We ran DFT-r2SCAN on Nb4C5 [P4/mmm] and found that its ρ is 7.17 g/cm³, its energy relative to competing phases is 347 meV/atom, its atomisation energy per atom is 7.30 eV/atom and its Fermi-level density of states is 0.31 per eV per atom.
We ran DFT-r2SCAN on CaIrAl2 [Cmcm] and found that its ρ is 5.92 g/cm³, its energy relative to competing phases is 23 meV/atom, its atomisation energy per atom is 4.87 eV/atom and its Fermi-level density of states is 0.43 per eV per atom.
When TiZrCuO5 [P2_12_12_1] is calculated with r2SCAN+U+rVV10, the ρ is 5.34 g/cm³ and the energy relative to competing phases is 26 meV/atom.
When AlGaHf2 [Amm2] is calculated with DFT-r2SCAN, the ρ is 10.19 g/cm³, the energy relative to competing phases is 34 meV/atom, the atomisation energy per atom is 5.29 eV/atom and the Fermi-level density of states is 0.51 per eV per atom.
When NH4InSeS [P2_12_12_1] is calculated with r2SCAN+rVV10, the ρ is 3.34 g/cm³, the energy relative to competing phases is -28 meV/atom and the atomisation energy per atom is 3.33 eV/atom.
When TaMn8Si7N16 [I-4] is calculated with DFT-r2SCAN, the ρ is 5.00 g/cm³, the energy relative to competing phases is 48 meV/atom and the atomisation energy per atom is 5.46 eV/atom.
We ran DFT-r2SCAN on CuSbF6 [R-3] and found that its ρ is 4.18 g/cm³, its energy relative to competing phases is 59 meV/atom and its atomisation energy per atom is 3.64 eV/atom.
When Zr4Ge3Si [Pmm2] is calculated with DFT-r2SCAN, the ρ is 6.87 g/cm³, the energy relative to competing phases is 17 meV/atom, the atomisation energy per atom is 5.77 eV/atom and the Fermi-level density of states is 0.26 per eV per atom.
When Sn2Zr2Y3Sb [I4/mmm] is calculated with DFT-r2SCAN, the ρ is 6.11 g/cm³, the energy relative to competing phases is 17 meV/atom, the atomisation energy per atom is 4.96 eV/atom and the Fermi-level density of states is 0.54 per eV per atom.
We ran DFT-r2SCAN on Ga2P3N7 [P21212] and found that its ρ is 4.33 g/cm³ and its atomisation energy per atom is 4.48 eV/atom.
When Mg6AgGa3 [P21/m] is calculated with DFT-r2SCAN, the ρ is 4.04 g/cm³, the energy relative to competing phases is 44 meV/atom, the atomisation energy per atom is 2.29 eV/atom and the Fermi-level density of states is 0.33 per eV per atom.
We ran DFT-r2SCAN on CdPbO2 [C2/c] and found that its ρ is 8.57 g/cm³, its energy relative to competing phases is 113 meV/atom and its atomisation energy per atom is 3.53 eV/atom.
When Co3TlO6 [Cmcm] is calculated with DFT-r2SCAN, the ρ is 6.98 g/cm³, the energy relative to competing phases is 12 meV/atom and the atomisation energy per atom is 4.51 eV/atom.
When MnIrO4 [Cmmm] is calculated with DFT-r2SCAN, the ρ is 8.56 g/cm³, the energy relative to competing phases is 35 meV/atom, the atomisation energy per atom is 5.06 eV/atom and the Fermi-level density of states is 0.26 per eV per atom.
When PbNb2O6 [R3m] is calculated with DFT-PBEsol, the ρ is 6.46 g/cm³ and the energy relative to competing phases is 46 meV/atom. Experiment gives PbNb2O6 (phase not stated) a density of 6.6 g/cm³ (298 K).
We ran DFT-r2SCAN on cubic TiSrO3 and found that its ρ is 5.11 g/cm³ and its atomisation energy per atom is 6.45 eV/atom. In experiments on it, the density is 5.12 g/cm³ (perovskite, from unit-cell volume).
When Zr2MoCN [Pmma] is calculated with DFT-r2SCAN, the ρ is 7.59 g/cm³, the energy relative to competing phases is 19 meV/atom, the atomisation energy per atom is 7.09 eV/atom and the Fermi-level density of states is 0.34 per eV per atom.
When Sn6Mn6Hf [P6/mmm] is calculated with DFT-r2SCAN, the ρ is 8.34 g/cm³, the atomisation energy per atom is 3.58 eV/atom and the Fermi-level density of states is 0.769 per eV per atom.
When Co3Al4 [R-3m] is calculated with DFT-r2SCAN, the ρ is 5.32 g/cm³, the energy relative to competing phases is 99 meV/atom, the atomisation energy per atom is 4.47 eV/atom and the Fermi-level density of states is 0.66 per eV per atom.
We ran r2SCAN+rVV10 on MgLi2B4C4 [P2/c] and found that its ρ is 2.33 g/cm³, its energy relative to competing phases is 9 meV/atom and its atomisation energy per atom is 5.89 eV/atom.
We ran optB86b-vdW on NaNbF6 [R-3] and found that its ρ is 3.29 g/cm³ and its energy relative to competing phases is 42 meV/atom.
When Mn4Si3P [R3] is calculated with DFT-r2SCAN, the ρ is 5.99 g/cm³, the energy relative to competing phases is 52 meV/atom, the atomisation energy per atom is 4.12 eV/atom and the Fermi-level density of states is 0.29 per eV per atom.
When PdHgAl [P4mm] is calculated with DFT-r2SCAN, the ρ is 10.79 g/cm³, the energy relative to competing phases is 198 meV/atom, the atomisation energy per atom is 3.14 eV/atom and the Fermi-level density of states is 0.28 per eV per atom.
We ran DFT-r2SCAN on GaIn3Ni8N2 [P2_1/m] and found that its ρ is 8.92 g/cm³, its energy relative to competing phases is 96 meV/atom, its atomisation energy per atom is 4.17 eV/atom and its Fermi-level density of states is 0.34 per eV per atom.